Simulation summary

## tetragonal La4Au6CuAgAl8 (space group I-42m, no. 121)
SevenNet-0 (machine-learned potential) results
maximum zone-centre phonon frequency ω_max of the modelled cell: 279.0 cm-1
mixing enthalpy with respect to P-4m2 La2Au3AgAl4 and P-4m2 La2Au3CuAl4: -3.227 meV atom⁻¹

## Si3Ge5 (space group Amm2)
DFT-LDA results
maximum zone-centre phonon frequency ω_max of the modelled cell: 420.8 cm-1
mixing enthalpy (reference states: Si and Ge, both in space group I4/mmm): 18.02 meV atom⁻¹

## tetragonal KAuGa2Te4 (space group I-4, no. 82)
PET-OMat-S (machine-learned potential) results
remark: doubtful: it relaxed to a cell whose proportions differ from the given one's by over 8%
maximum zone-centre phonon frequency ω_max of the modelled cell: 191.8 cm-1
mixing enthalpy with respect to I-42d AuGaTe2 and I-42d KGaTe2: 89.27 meV atom⁻¹

## monoclinic ordered Hf2Zr0.5Ti0.5N2O3 (space group Cm, no. 8)
MACE-MPA-0+D3(BJ) (machine-learned potential) results
maximum zone-centre phonon frequency ω_max of the modelled cell: 682.4 cm-1
mixing enthalpy with respect to Amm2 Hf2TiN2O3 and Amm2 Hf2ZrN2O3: 4.863 meV atom⁻¹

## tetragonal La4Ni8AgAuSb6 (space group I-42m, no. 121)
MACE-MPA-0 (machine-learned potential) results
maximum zone-centre phonon frequency ω_max of the modelled cell: 214.7 cm-1
mixing enthalpy with respect to P-4m2 La2Ni4AuSb3 and P-4m2 La2Ni4AgSb3: 0.028 meV atom⁻¹

## tetragonal Cs2KMoBr4Cl2 (space group I4/mmm, no. 139)
MACE-MPA-0+D3(BJ) (machine-learned potential) results
maximum zone-centre phonon frequency ω_max of the modelled cell: 319.3 cm-1

## RaCaScSbO6 (space group F-43m)
PET-MAD-S 1.6 (machine-learned potential) results
maximum zone-centre phonon frequency ω_max of the modelled cell: 747.5 cm-1

## monoclinic ordered PbGe4Se0.5S1.5Te3 (space group Cm, no. 8)
PET-OMAD-S (machine-learned potential) results
maximum zone-centre phonon frequency ω_max of the modelled cell: 249.7 cm-1
mixing enthalpy with respect to Cm PbGe4S2Te3 and Cm PbGe4Se2Te3: -0.460 meV atom⁻¹

## cubic La3ScAl4O12 (space group Im-3m, no. 229)
MACE-MPA-0 (machine-learned potential) results
maximum zone-centre phonon frequency ω_max of the modelled cell: 729.6 cm-1

## orthorhombic ordered Hf0.5Ti1.5Pt3 (space group Amm2, no. 38)
MACE-MPA-0 (machine-learned potential) results
maximum zone-centre phonon frequency ω_max of the modelled cell: 227.6 cm-1
mixing enthalpy with respect to I4/mmm Hf2Pt3 and I4/mmm Ti2Pt3: 5.770 meV atom⁻¹

## ScNbO4 (space group Cmmm)
GGA-PBEsol results
maximum zone-centre phonon frequency ω_max of the modelled cell: 794.9 cm-1

## cubic Hf4NiPd7Sn4 (space group P-43m, no. 215)
PET-OMat-S (machine-learned potential) results
maximum zone-centre phonon frequency ω_max of the modelled cell: 168.2 cm-1

## orthorhombic ordered Ba0.5Ca0.5Pb2 (space group Pnma, no. 62)
PET-MAD-S 1.6 (machine-learned potential) results
maximum zone-centre phonon frequency ω_max of the modelled cell: 178.5 cm-1

## orthorhombic ordered PbS0.2Te0.2Se0.6 (space group Imm2, no. 44)
SevenNet-l3i5 (machine-learned potential) results
maximum zone-centre phonon frequency ω_max of the modelled cell: 171.4 cm-1

## rhombohedral CaGa2AsPO7 (space group R3, no. 146)
MACE-MPA-0 (machine-learned potential) results
maximum zone-centre phonon frequency ω_max of the modelled cell: 915.3 cm-1
mixing enthalpy with respect to R32 CaGa2As2O7 and R32 CaGa2P2O7: -7.488 meV atom⁻¹

## monoclinic ordered Pb2CdTe1.5Se1.5 (space group C2, no. 5)
PET-MAD-S 1.6 (machine-learned potential) results
maximum zone-centre phonon frequency ω_max of the modelled cell: 140.1 cm-1

## rhombohedral Pd6TeS5 (space group R32, no. 155)
PET-OMAD-S (machine-learned potential) results
maximum zone-centre phonon frequency ω_max of the modelled cell: 270.4 cm-1

## orthorhombic ordered Pb4MgTe2.5S0.5Se2 (space group Amm2, no. 38)
PET-OMat-S (machine-learned potential) results
maximum zone-centre phonon frequency ω_max of the modelled cell: 274.5 cm-1

## monoclinic Lu4Te3S2O2 (space group C2, no. 5)
MACE-MPA-0 (machine-learned potential) results
maximum zone-centre phonon frequency ω_max of the modelled cell: 556.6 cm-1

## monoclinic ordered Pb3SnTe0.5S1.5Se2 (space group Cm, no. 8)
SevenNet-0 (machine-learned potential) results
maximum zone-centre phonon frequency ω_max of the modelled cell: 199.4 cm-1
mixing enthalpy with respect to R-3m Pb3SnS2Se2 and R-3m Pb3SnTe2Se2: 2.919 meV atom⁻¹

## rhombohedral BaSrScBiO6 (space group R3, no. 146)
GGA-PBEsol results
maximum zone-centre phonon frequency ω_max of the modelled cell: 691.2 cm-1

## orthorhombic RbGa2F7 (space group Cmmm, no. 65)
SevenNet-l3i5 (machine-learned potential) results
maximum zone-centre phonon frequency ω_max of the modelled cell: 517.1 cm-1

## Pu2AsP (space group P4/mmm)
SevenNet-0 (machine-learned potential) results
maximum zone-centre phonon frequency ω_max of the modelled cell: 182.1 cm-1
mixing enthalpy with respect to Fm-3m PuAs and Fm-3m PuP: 51.43 meV atom⁻¹

## orthorhombic ordered KHfBr2.5Cl0.5 (space group Amm2, no. 38)
MACE-MPA-0 (machine-learned potential) results
maximum zone-centre phonon frequency ω_max of the modelled cell: 183.8 cm-1

## Ti4VMo (space group Amm2)
PET-OMat-S (machine-learned potential) results
maximum zone-centre phonon frequency ω_max of the modelled cell: 237.2 cm-1

## Mg3CdSn2O8 (space group Pm)
r2SCAN+D3(BJ)-ATM results
maximum zone-centre phonon frequency ω_max of the modelled cell: 695.9 cm-1
mixing enthalpy with respect to Pbam Cd2SnO4 and Pbam Mg2SnO4: 24.49 meV atom⁻¹

## rhombohedral CaGa2P2O7 (space group R32, no. 155)
MACE-MPA-0 (machine-learned potential) results
maximum zone-centre phonon frequency ω_max of the modelled cell: 941.5 cm-1

## orthorhombic ordered Cs0.25Rb0.75F2 (space group Immm, no. 71)
PET-MAD-S 1.6 (machine-learned potential) results
maximum zone-centre phonon frequency ω_max of the modelled cell: 443.1 cm-1
mixing enthalpy with respect to I4/mmm CsF2 and I4/mmm RbF2: 4.307 meV atom⁻¹

## rhombohedral NaBa3SrTa3O12 (space group R-3m, no. 166)
MACE-MPA-0 (machine-learned potential) results
maximum zone-centre phonon frequency ω_max of the modelled cell: 785.2 cm-1

## trigonal BaSr2Fe2SnO9 (space group P-3m1, no. 164)
HSE results
maximum zone-centre phonon frequency ω_max of the modelled cell: 781.4 cm-1
maximum atom-resolved spin moment: 3.679 μ_B

## monoclinic K2NaLiPbO4 (space group Cm, no. 8)
SevenNet-l3i5 (machine-learned potential) results
maximum zone-centre phonon frequency ω_max of the modelled cell: 652.9 cm-1

## Ag2HgSiSe2Te2 (space group Aem2)
MACE-MPA-0+D3(BJ) (machine-learned potential) results
maximum zone-centre phonon frequency ω_max of the modelled cell: 367.1 cm-1